V2MoRu3 [P4/mmm] was studied in r2SCAN+SOC, where its density of electronic states g(E) within roughly 0.4 eV on either side of the Fermi level equals 1.036 states/eV per atom.

A neutral Va$_{\mathrm{Pt}}$ center in CaPt$_{3}$Al$_{2}$ [P6/mmm] (periodic cell with 36 atoms) was studied in HSE06 hybrid DFT, where its density of electronic states g(E) within roughly 0.4 eV on either side of the Fermi level equals 0.241 states/eV per atom.